Compound  Space group  System  Functional  Remark  Result
Rb₂VBr₅  I4mm, no. 107  -2.4% uniaxial strain along [001]  WC  -  spin polarization near the Fermi level 100 %; maximum local spin moment 1.829 μ_B
molybdenum(IV) sulfide (MoS₂)  Pa3̄, no. 205  at 2 GPa  rev-vdW-DF2  doubtful  spin polarization near the Fermi level 6.89 %
TiCr2VC2  P63/mmc  -  DFT (PBEsol)  -  spin polarization near the Fermi level 0.27 %
HfCoPdIn  P4̄3m, no. 215  -  r2SCAN meta-GGA  -  spin polarization near the Fermi level 29.10 %
Mn₆NiBi₂  P6̄2m, no. 189  -  r2SCAN meta-GGA  doubtful  spin polarization near the Fermi level 26.00 %
YTi2Co3  P4/mmm  on the lattice of YHf2Co3  MS2  -  spin polarization near the Fermi level 47.74 %; maximum local spin moment 1.315 μ_B
Zr₂Co₂Au  Immm, no. 71  -  r2SCAN meta-GGA  -  spin polarization near the Fermi level -2.08 %; maximum local spin moment 0.905 μ_B
Co2Ga2Se5  P-3m1  -  DFT-LDA  -  spin polarization near the Fermi level -17.14 %; maximum local spin moment 0.537 μ_B